First-principles data

* BaCu2Se2 [Pnma], (111) surface: r2SCAN surface energy 0.53 J/m2
* InGaO2 [R-3m], interstitial Co: r2SCAN volume that one added Co atom takes up 19.7 Å³, change of the cell's net moment with one Co atom added 1.71 μB
* ZnInGaO4 [R3m], Mn on Ga's site: r²SCAN, against HSE06's band edges defect's donor level, below the conduction-band bottom 1.97 eV, defect's deepest level, from the nearer band edge 1.04 eV, peak of the defect's emission 0.99 eV, defect's classical barrier to capture 0.25 eV
* Ru2CrGe [Fm-3m], (111) facet: r2SCAN (remark: may be polar) surface energy 2.88 J/m2
* GaNbO4 [C2/m]: a fit to the RPA's screening (on r²SCAN's bands) inverse range of the screening 1.39 Å⁻¹
* Gd3Al [Pm-3m]: r2SCAN density 7.44 g/cm³, energy above competing phases 39 meV/atom, cohesive energy 4.13 eV/atom, states at Fermi level 0.67 per eV per atom
* ZrMoN [P4/nmm], (001) facet: r2SCAN (remark: on (001), next to Zr) barrier to splitting adsorbed CO2 in r2SCAN 1.42 eV, barrier to splitting gaseous CO2 in r2SCAN 0.719 eV, energy of CO2's fragments side by side in r2SCAN 0.36 eV, transition-state energy for splitting CO2 in r2SCAN 0.72 eV
* Y3BiTe2 [C2/m]: r2SCAN shear modulus 32 GPa, Young's modulus 81 GPa
* VAu4 [I4/m]: r2SCAN volume 17.0 Å³/atom
* AcSnSe3 [P21/c]: DD-r²SCANH with spin-orbit coupling theoretical band gap 2.21 eV
* NbSe4 [P4/mcc]: r²SCAN+rVV10 net magnetic moment 0.00 μB/atom
* La3Au4 [R-3]: r2SCAN volume 25.7 Å³/atom